{"formula": "SrSeO₃", "sg": "Pnma, No. 62", "xc": "DFT (r2SCAN)", "crystallographic density Dx [g cm⁻³]": 4.65, "formation energy with respect to competing phases [meV/atom]": -129, "E_coh per atom [eV per atom]": 4.62}
{"formula": "KInF4", "sg": "Cmcm", "xc": "DFT (r2SCAN)", "bulk modulus [GPa]": 42}